formula	space group	system	method	theoretical widest gap in the density of states around E_F [eV]	theoretical HOMO-LUMO gap [eV]
Cs2LiIrC6N6	Fm-3m	K replacing Cs (K(Cs)), 1 of 4 replaced	HSE06@PBE	6.296	6.296